Computed values

At the r2SCAN+rVV10 level, a loss peak (mostly the antisymmetric C-H stretch of CH3 bonded to C) in the infrared difference spectrum (after less before, reacting groups only, field normal to the surface, 20 cm-1 line width) of the step O-Hf(NEtMe)(OH)2* + H2O → O-Hf(OH)3* + HNEtMe (earlier: Hf(NEtMe)4 binds at O-H and loses NEtMe as HNEtMe, then H2O replaces the grafted group's NEtMe with OH, releasing HNEtMe (twice)) on α-cristobalite SiO2(101) with a single-silanol density of 4.9 nm⁻² (cell area 1.6 nm²) (remark: such values missed their lab check in r2SCAN+rVV10; the product may have lower forms) shows a harmonic wavenumber of 3091 cm-1.